bare GaN(10-10), surface Ga atom (bonded to 3 N, and to N of the adsorbate; level with the adsorbate-free surface's top heavy atom; Ga-N 1.92 to 1.96 Å, Ga-adsorbate N 1.96 Å) beside intact adsorbed Ti(NMe2)4, coverage 1.01 per nm² | PBEsol ΔSCF on r2SCAN+rVV10 geometries (remark: its lab check passed, but had no case like this; partly dissociated, with a bond stretched by over 18%) | core-level Ga 2p3/2 binding-energy shift (relative to the substrate's own line) 0.33 eV
clean GaAs(110) surface, surface Ga atom (bonded to 3 As, and to As of the adsorbate; 0.5 Å below the adsorbate-free surface's top heavy atom) beside intact adsorbed AsH3, surface concentration Γ = 0.74 nm⁻² | HSE06 ΔSCF on r2SCAN+rVV10 geometries (remark: its lab check passed, but had no case like this) | core-level Ga 2p3/2 binding-energy shift (relative to the substrate's own line) 0.17 eV
hydroxylated β-Ga2O3(010), with 5.8 terminal OH and 5.8 bridging OH per nm², surface Ga atom (bonded to 5 O, and to O of the adsorbate; 1.8 Å below the adsorbate-free surface's top heavy atom) beside the adsorbed product of the step O-GaMe2* + N2O → O-GaMe(OMe)* + N2 (earlier: GaMe3 binds at O-H and loses Me as CH4), coverage 0.73 per nm² | HSE06 ΔSCF on r2SCAN+rVV10 geometries (remark: its lab check passed, but had no case like this; the product may have lower forms) | core-level Ga 2p3/2 binding-energy shift (relative to the substrate's own line) -0.15 eV